Computed values

r2SCAN+rVV10 run on As2 Ca1 Mg1 Sr1 (space group Cmc21, #36) finished: linear pressure coefficient of Eg = -95.8 meV/GPa, calculated band-gap deformation potential dE_g/d ln V = 4.08 eV, calculated logarithmic volume derivative of the minimum direct bandgap = 3.25 eV, modulus of hydrostatic compression = 42.6 GPa
r2SCAN+rVV10 run on La2BiAs3 (space group Imm2) finished: linear pressure coefficient of Eg = -31.7 meV/GPa, calculated band-gap deformation potential dE_g/d ln V = 2.05 eV, calculated logarithmic volume derivative of the minimum direct bandgap = 2.08 eV, modulus of hydrostatic compression = 64.6 GPa
r2SCAN meta-GGA run on Dy1 O6 Rh1 Sr3 (space group R-3c, #167) (remark: 4f levels left out) finished: linear pressure coefficient of Eg = 14.4 meV/GPa, calculated band-gap deformation potential dE_g/d ln V = -1.70 eV, calculated logarithmic volume derivative of the minimum direct bandgap = -1.88 eV, modulus of hydrostatic compression = 118 GPa
r2SCAN+U run on iron(III) niobate (FeNbO4) (space group Pnc2, #30) finished: linear pressure coefficient of Eg = 3.9 meV/GPa, calculated band-gap deformation potential dE_g/d ln V = -0.74 eV, calculated logarithmic volume derivative of the minimum direct bandgap = -1.11 eV, log-log slope of magnetic moment versus volume = 0.07, modulus of hydrostatic compression = 190 GPa
r2SCAN+rVV10 run on C13H11N3O (space group P-1, #2) finished: linear pressure coefficient of Eg = -57.8 meV/GPa, calculated band-gap deformation potential dE_g/d ln V = 0.68 eV, calculated logarithmic volume derivative of the minimum direct bandgap = 0.65 eV, modulus of hydrostatic compression = 11.7 GPa
r2SCAN+rVV10 run on Cu1 O7 Se2 V1 (space group P21/c, #14) finished: linear pressure coefficient of Eg = 6.6 meV/GPa, calculated band-gap deformation potential dE_g/d ln V = -0.23 eV, calculated logarithmic volume derivative of the minimum direct bandgap = -0.25 eV, log-log slope of magnetic moment versus volume = 0.15, modulus of hydrostatic compression = 35.2 GPa
r2SCAN meta-GGA run on Al1 I1 O6 Pb1 (space group P312, #149) finished: linear pressure coefficient of Eg = -21.9 meV/GPa, calculated band-gap deformation potential dE_g/d ln V = 2.30 eV, calculated logarithmic volume derivative of the minimum direct bandgap = 2.09 eV, modulus of hydrostatic compression = 105 GPa
r2SCAN+U run on Mg2 O6 V1 W1 (space group P1, #1) finished: linear pressure coefficient of Eg = -7.2 meV/GPa, calculated band-gap deformation potential dE_g/d ln V = 1.37 eV, calculated logarithmic volume derivative of the minimum direct bandgap = 0.56 eV, log-log slope of magnetic moment versus volume = 0.12, modulus of hydrostatic compression = 189 GPa
r2SCAN+U run on Co1 Nb1 O6 Ta1 (space group P42nm, #102) finished: linear pressure coefficient of Eg = -7.5 meV/GPa, calculated band-gap deformation potential dE_g/d ln V = 1.50 eV, calculated logarithmic volume derivative of the minimum direct bandgap = 0.85 eV, log-log slope of magnetic moment versus volume = 0.08, modulus of hydrostatic compression = 200 GPa
r2SCAN+rVV10 run on Br12 Co1 Sc7 (space group R-3, #148) finished: linear pressure coefficient of Eg = -66.2 meV/GPa, calculated band-gap deformation potential dE_g/d ln V = 1.96 eV, calculated logarithmic volume derivative of the minimum direct bandgap = 1.89 eV, modulus of hydrostatic compression = 29.5 GPa
r2SCAN meta-GGA run on Ag1 O8 Pt1 S2 (space group C2/m, #12) finished: linear pressure coefficient of Eg = 24.4 meV/GPa, calculated band-gap deformation potential dE_g/d ln V = -0.97 eV, calculated logarithmic volume derivative of the minimum direct bandgap = 0.15 eV, log-log slope of magnetic moment versus volume = -0.02, modulus of hydrostatic compression = 39.9 GPa
r2SCAN+rVV10 run on In4 S7 Sn1 (space group Pc, #7) finished: linear pressure coefficient of Eg = 59.7 meV/GPa, calculated band-gap deformation potential dE_g/d ln V = -1.54 eV, calculated logarithmic volume derivative of the minimum direct bandgap = -2.33 eV, modulus of hydrostatic compression = 25.8 GPa
r2SCAN+rVV10 run on C15H10ClNO2 (space group P-1, #2) finished: linear pressure coefficient of Eg = -126 meV/GPa, calculated band-gap deformation potential dE_g/d ln V = 1.70 eV, calculated logarithmic volume derivative of the minimum direct bandgap = 1.71 eV, modulus of hydrostatic compression = 13.5 GPa
r2SCAN meta-GGA run on auerbakhite (Tl2MnAs2S5) finished: linear pressure coefficient of Eg = -63.3 meV/GPa, calculated band-gap deformation potential dE_g/d ln V = 1.26 eV, calculated logarithmic volume derivative of the minimum direct bandgap = 1.71 eV, log-log slope of magnetic moment versus volume = 0.06, modulus of hydrostatic compression = 19.9 GPa
r2SCAN meta-GGA run on SiO2 (space group I-43m) finished: linear pressure coefficient of Eg = 135 meV/GPa, calculated band-gap deformation potential dE_g/d ln V = -2.68 eV, modulus of hydrostatic compression = 19.8 GPa; vs experiment: SiO2 (amorphous, fused silica): bulk modulus 38 GPa
r2SCAN meta-GGA run on KSbP2S6 (space group P21) finished: linear pressure coefficient of Eg = -62.5 meV/GPa, calculated band-gap deformation potential dE_g/d ln V = 0.90 eV, calculated logarithmic volume derivative of the minimum direct bandgap = 0.90 eV, modulus of hydrostatic compression = 14.4 GPa